First-principles data

At the r2SCAN level, Cs2MoF5 (P4/mmm) shows a lattice constant a of 6.638 Å, a lattice constant c of 4.151 Å, a density of 4.147 g/cm³ and a mean distance to the nearest neighbour of 2.325 Å.
According to r2SCAN, Ge6Se5Te (C2/m, No. 12) (external pressure of 2 GPa) has a lattice constant a of 13.14 Å, a lattice constant b of 3.986 Å, a lattice constant c of 11.32 Å, a density of 5.916 g/cm³, a mean distance to the nearest neighbour of 2.686 Å and a shortest distance from Ge to its first shell of neighbours of 2.620 Å.